{"compound": "Ag_Ta substitutional defect in amorphous TaC", "system": "avg. over sites", "method": "RPBE on r2SCAN geometries", "remark": "not checked against measurements; a learned potential made the glass", "E_sub (vs. bulk Ag and bulk Ta) [eV]": 3.23}
{"compound": "adsorbate-free Mo (110) facet", "system": "surface Mo atom (bonded to 10 Mo, and to O and Mo of the adsorbate; level with the adsorbate-free surface's top heavy atom) beside reacted MoOCl4 (split into ClMoO (on Mo) and 3 × Cl (on Mo)), at a coverage of 0.89/nm²", "method": "RPBE ΔSCF on r2SCAN+rVV10 geometries", "remark": "its lab check passed, but had no case like this; other products may be lower", "Mo 3d5/2 BE (vs. EF, one-point calibration to experiment) [eV]": 227.73, "ΔEB(Mo 3d5/2) relative to the substrate line [eV]": -0.16}
{"compound": "diamond-cubic Ge", "system": "defect pair of H at an interstitial site and As on a lattice site, at the measured lattice, charge 0, atom: Ge with 1 H at 1.60 Å, 3 Ge at 2.42 Å and 1 As at 3.05 Å, 1.6 Å from the defect", "method": "PBEsol ΔSCF on r2SCAN geometries", "remark": "such values missed their lab check; one k-point can split like atoms by about 0.3 eV", "Ge 2p core-level shift (CLS) referenced to the ideal bulk crystal [eV]": -0.23}
{"compound": "gas-phase dissociation SiH3(iPr-amd)⁺ (rearranged) → SiH2(iPr-amd) + H⁺", "system": "iPr-amd: N,N'-diisopropylacetamidinato", "method": "ωB97M-V//ωB97X-D3(BJ)", "remark": "not checked against measurements", "ΔE_diss(0 K) [eV]": 10.04}